Computed values

r2SCAN+rVV10 gives a free-standing (110) film of 3 cation layers cut from zinc blende (F-43m) GaN (orientation given in the axes of a 4.5 × 4.5 × 4.5 Å cell, both faces clean) (remark: this method missed its lab check) a change from the bulk in the spacing between cation layers 1 and 2 (counted from the surface, mean of both faces) of -10.0 %.

optB88-vdW//rev-vdW-DF2 predicts that the reaction CoCl2* → CoCl* + Cl* on Al/Co-terminated CoAl(110) (remark: this method puts whole depositions too far uphill; the program warned about an electronic state) has a reaction energy (each species adsorbed separately) of -0.54 eV.

rev-vdW-DF2 gives a 5-atom Ru cluster on bare monoclinic HfO2(-111) (lowest form found, unreacted with the surface) (remark: the same calculation in r2SCAN+rVV10 missed its lab check) an energy per atom relative to the bulk metal of 2.45 eV, a binding energy per atom against free atoms (positive if bound) of 4.71 eV and an energy to split into adsorbed clusters of 3 and 2 atoms of 3.65 eV.

r2SCAN on r2SCAN+rVV10 geometries predicts that a C atom (bonded to 3 H and Ga; one of 3 alike) of intact adsorbed GaMe3 on amorphous Si3N4 (NH2: 4.3 nm⁻², NH: 4.3 nm⁻²) (surface concentration Γ = 0.86 nm⁻²) (remark: one small patch, and a learned potential made the glass; the surface is metastable, as it has a lower form) has a Bader charge of C (ground state) of -0.39 e, a Bader charge of C (with the core hole, counting its charge) of -1.21 e, an adsorbate's gain of Bader electrons with the core hole (which overstates the charge transfer) of 0.11 and a range of the initial-state C 1s shifts over the like atoms (highest less lowest) of 0.21 eV.

PBE0-D3(BJ)//ωB97X-D3(BJ) gives the gas-phase bond fission of V(O)H2 yielding V(O)H + H (remark: not checked against measurements) a bond dissociation energy at 0 K of 2.28 eV.

TASK predicts that oxygen vacancy near the HfSiO4/Si(001) interface (amorphous HfSiO4 side, 0.4 Å from Si/HfSiO4 interface 1 at the upper Si(001) face, site with 1 Hf and 1 Si as bonded neighbors) (remark: one site in one model; a lower structure may be missing; the same calculation in HSE06 missed its lab check) has an effective correlation energy U (charge +1) of 0.01 eV.

optB88-vdW//r2SCAN+rVV10 predicts that bis(ethylcyclopentadienyl)ruthenium adsorbed on a full inhibitor layer of (dimethylamino)trimethylsilane (bound by SiMe3(NMe2) + H* → SiC3H9* + C2H7N; 3.4 per nm²), less one molecule per cell, on Si(100)-(2×1), with one OH and one H on each dimer, and every OH on the same side of the row (1.18 nm² cell) (remark: not checked against measurements) has a molecular adsorption energy (negative if bound) of -1.26 eV.

r2SCAN+rVV10 gives antipolar orthorhombic (Pbca) Hf0.5Zr0.5O2 with Ti on 9.38% of the cation sites (stress-free, one quasi-random Zr15Hf14Ti3O64 cell) (remark: not checked against measurements) a shortest edge of the pseudocubic cell of 4.982 Å, a middle edge of the pseudocubic cell of 5.044 Å and a longest edge of the pseudocubic cell of 5.215 Å.

HSE06 predicts that an interstitial iron atom (Fe_{i}) in alpha-quartz silica (total magnetic moment 3 μB for q = -1 and 2 μB for q = -2, metastable configuration at q = -2) (remark: such energies were too low in their lab check) has a vertical photoionization energy (electron release from charge -2) of 1.97 eV and a vertical emission energy if radiative (hole capture at charge -2) of 5.85 eV.

r2SCAN-D4/SMD//B3LYP-D4 predicts that the aqueous Ge(OH)3-OSiH3 + HCl reaction (Ge–O cleavage, SiGe oxide cluster model) (1 M pre-complexed etchant, +3 explicit H2O, associative route) (remark: this method missed its lab check) has a Gibbs energy of the reactant complex relative to the separated reactants (25 °C) of 10.1 kJ/mol, a Gibbs energy of the first transition state relative to the separated reactants (Ge-Cl forms, 25 °C) of 26.9 kJ/mol, a Gibbs energy of the first intermediate relative to the separated reactants (adduct, 25 °C) of 15.7 kJ/mol, a Gibbs energy of the second transition state relative to the separated reactants (2 H transfers, 25 °C) of 23.4 kJ/mol, a Gibbs energy of the second intermediate relative to the separated reactants (adduct, 25 °C) of 28.6 kJ/mol and a Gibbs energy of the third transition state relative to the separated reactants (Ge-O breaks, 25 °C) of 35.0 kJ/mol.

HISS + transition-state theory with r2SCAN prefactors gives molecular H2 at an interstitial site in a-In-Zn-O (In:Zn atomic ratio 1:2) (sites beside voids, averaged) (remark: a learned potential made the glass; not checked against measurements) a log10 of the lowest-barrier hop's rate per second (charge 0, from H2 to one H on metal and a hydroxyl, at 100 °C) of 6.3, a log10 of the lowest-barrier hop's rate per second (charge 0, from H2 to one H on metal and a hydroxyl, at 250 °C) of 7.9 and a log10 of the lowest-barrier hop's rate per second (charge 0, from H2 to one H on metal and a hydroxyl, at 400 °C) of 8.8.

HSE06 + Boltzmann transport with a constant relaxation time gives Mg2Hg [Pnma] (r2SCAN structure, axes b < a < c) (remark: the same calculation in r2SCAN missed its lab check on Hall coefficients for a constant mean free path; the mean Hall coefficient's sign depends on the scattering that is assumed) an ordinary weak-field Hall coefficient at 295 K (negative if electron-like) (field along a) of 2.04 ×10⁻¹⁰ m³/C, an ordinary weak-field Hall coefficient at 295 K (negative if electron-like) (field along b) of -0.197 ×10⁻¹⁰ m³/C, an ordinary weak-field Hall coefficient at 295 K (negative if electron-like) (field along c) of 2.12 ×10⁻¹⁰ m³/C and an ordinary weak-field Hall coefficient at 295 K (negative if electron-like) (averaged over directions) of 1.32 ×10⁻¹⁰ m³/C.